DFT results

According to DFT-PBEsol, V3CAs (#63) has a ΔHf of -0.60 eV/atom. According to hybrid DFT (HSE06), CdCrF6 (R-3) has a ΔHf of -2.52 eV/atom. According to DFT-PBEsol, MnFePtNi5 (Amm2) (+3% uniaxial strain along [100]) has a net magnetic moment μ of 1.21 μB/atom. At the DFT-PBEsol level, ordered HgS0.25Se0.5Te0.25 (#25) (at 2 GPa) shows a mean atomic volume of 28.3 Å3/atom. At the r²SCAN+D4 level, Ga2SeS (R3m) shows an electron effective mass of 0.40 m0. According to MACE-MPA-0 (machine-learned potential), ordered Ba0.5Ca0.5SnO3 (#123) has a ΔHf of -2.28 eV/atom. At the MACE-MPA-0 (machine-learned potential) level, In2Al2NAs3 (#25) (-1% uniaxial strain along [001]) shows an energy relative to the unstrained structure of 0.292 meV atom⁻¹ and a uniaxial stress σ (positive in tension) of -0.422 GPa. At the DFT-PBEsol level, CaNi2GeSi (#129) (on the lattice of CaPt2GeSi) shows a density of states N(E) averaged over approximately EF ± 0.2 eV of 0.611 states/eV per atom, a Voigt–Reuss–Hill shear modulus of 31.50 GPa, a Young's modulus (Voigt–Reuss–Hill average) of 78.06 GPa, an elastic constant C11 of 108.0 GPa, an elastic constant C13 of 32.24 GPa and an elastic constant C33 of 80.57 GPa. According to DFT-PBEsol, CuPdAu2In (#156) has a ΔHf of -0.14 eV/atom. At the DFT-PBEsol level, Lu2ScAlO6 (C2/m) (-1.5% uniaxial strain along [010]) (remark: without LO-TO splitting) shows a maximum zone-center phonon frequency (no LO-TO splitting) of 737 cm-1. According to DFT-PBEsol, monoclinic copper germanium sulfide (#9) (-3% biaxial strain in the (100) plane) (remark: doubtful: two programs disagree under PBEsol) has an energy relative to the unstrained structure of 17.91 meV atom⁻¹. At the DFT (r2SCAN) level, Pb4As2O (#107) shows a ΔHf of -0.26 eV/atom. At the HSE12 level, Cu2CrSe4 (#40) shows a largest single-site spin moment (m_max) of 2.703 Bohr magnetons. According to HSE06+D3, C3H5N9 (P-1) (+1% biaxial strain in the (001) plane) has a computed smallest valence-to-conduction band gap at the same k-point of 4.813 eV, an energy relative to the unstrained structure of 0.066 meV atom⁻¹ and an average in-plane stress (tensile positive) of 0.477 GPa. According to DFT (r2SCAN), ordered LaAs0.8Sb0.2 (#139) (+1.5% biaxial strain in the (001) plane) has a density of states N(E) averaged over approximately EF ± 0.2 eV of 0.047 states/eV per atom, an energy relative to the unstrained structure of 6.579 meV atom⁻¹ and an average in-plane stress (tensile positive) of 2.235 GPa. According to MS1, gold (Au) (#225) (-1.2% uniaxial strain along [110]) has a density of states N(E) averaged over approximately EF ± 0.2 eV of 0.281 states/eV per atom and a mean Fermi velocity ⟨vF⟩ of 13.51 10⁵ m/s.